{"formula": "exchange reaction WO2Cl2(g) + Si2H6(g) → WH(O)2Cl(g) + SiH3SiH2Cl(g)", "xc": "ωB97M-V//ωB97X-D3(BJ)", "Eckart tunnelling factor κ at 100 °C for the highest TS": 1, "Eckart tunnelling factor κ at 200 °C for the highest TS": 1, "Eckart tunnelling factor κ at 300 °C for the highest TS": 1, "Eckart tunnelling factor κ at 400 °C for the highest TS": 1}
{"formula": "abstraction reaction Ti(CH3)Cl3 + H → Ti(CH3)Cl2 + HCl in the gas phase", "xc": "ωB97M-V//ωB97X-D3(BJ)", "Eckart tunnelling factor κ at 100 °C for the highest TS": 1.1, "Eckart tunnelling factor κ at 200 °C for the highest TS": 1, "Eckart tunnelling factor κ at 300 °C for the highest TS": 1, "Eckart tunnelling factor κ at 400 °C for the highest TS": 1}
{"formula": "gas-phase reaction MoH2Cp2 + HOSiH2OSiH2OH → MoH(OSiH2OSiH2OH)Cp2 + H2", "case": "path: proton relay through the neighboring OH; second reactant: a molecular model of a pair of neighbouring silanols; surface modeled: silica", "xc": "ωB97M-V//ωB97X-D3(BJ)", "Eckart tunnelling factor κ at 100 °C for the highest TS": 1.3, "Eckart tunnelling factor κ at 200 °C for the highest TS": 1.2, "Eckart tunnelling factor κ at 300 °C for the highest TS": 1.1, "Eckart tunnelling factor κ at 400 °C for the highest TS": 1.1}
{"formula": "the gas-phase silylation RhCl(PF3)2 + SiH4 → Rh(SiH3)(PF3)2 + HCl", "xc": "ωB97M-V//ωB97X-D3(BJ)", "Eckart tunnelling factor κ at 100 °C for the highest TS": 1, "Eckart tunnelling factor κ at 200 °C for the highest TS": 1, "Eckart tunnelling factor κ at 300 °C for the highest TS": 1, "Eckart tunnelling factor κ at 400 °C for the highest TS": 1}
{"formula": "exchange reaction MoF5(g) + Si2H6(g) → MoHF4(g) + SiH3SiH2F(g)", "xc": "ωB97M-V//ωB97X-D3(BJ) (ωB97X-V for some structures)", "Eckart tunnelling factor κ at 100 °C for the highest TS": 1.1, "Eckart tunnelling factor κ at 200 °C for the highest TS": 1, "Eckart tunnelling factor κ at 300 °C for the highest TS": 1, "Eckart tunnelling factor κ at 400 °C for the highest TS": 1}
{"formula": "gas-phase reaction between MoO2Cl2 and SiH4 yielding the addition product MoO(SiH3)(OH)Cl2", "xc": "ωB97M-V//ωB97X-D3(BJ)", "Eckart tunnelling factor κ at 100 °C for the highest TS": 7, "Eckart tunnelling factor κ at 200 °C for the highest TS": 2.8, "Eckart tunnelling factor κ at 300 °C for the highest TS": 1.9, "Eckart tunnelling factor κ at 400 °C for the highest TS": 1.6}
{"formula": "gas-phase reaction SiCl4 + (CH3)3CNH2 → SiCl3NHC(CH3)3 + HCl", "xc": "ωB97M-V//ωB97X-D3(BJ)", "Eckart tunnelling factor κ at 100 °C for the highest TS": 1, "Eckart tunnelling factor κ at 200 °C for the highest TS": 1, "Eckart tunnelling factor κ at 300 °C for the highest TS": 1, "Eckart tunnelling factor κ at 400 °C for the highest TS": 1}
{"formula": "gas-phase reaction Al(CH3CH(CH3)O)(CH3)2 + cyclo[CH2SiH2CH2SiH2] → Al(CH2SiH2CH2SiH2OCH(CH3)2)(CH3)2", "case": "second reactant: a molecular model of a carbosilane ring of two Si; surface modeled: a low-k organosilicate", "xc": "ωB97M-V//ωB97X-D3(BJ)", "remark": "another of the model's groups binds in the highest saddle, which may lie too low", "Eckart tunnelling factor κ at 100 °C for the highest TS": 1, "Eckart tunnelling factor κ at 200 °C for the highest TS": 1, "Eckart tunnelling factor κ at 300 °C for the highest TS": 1, "Eckart tunnelling factor κ at 400 °C for the highest TS": 1}